Simulation summary

clean ruthenium (0001) surface, reaction Ti(NMe2)4 → Ti(NMe2)3* + NMe2* (Ti(NMe2)4 = tetrakis(dimethylamido)titanium), lateral cell area: 1.01 nm²; rev-vdW-DF2//r2SCAN+rVV10 (remark: not checked against measurements); final-state energy with products adsorbed, relative to reactants at infinite separation: -2.64 eV